DFT results

TaTi3P2 (I4mm, tetragonal) was studied in MS-PBEl, where its computed band gap equals 0.00 eV.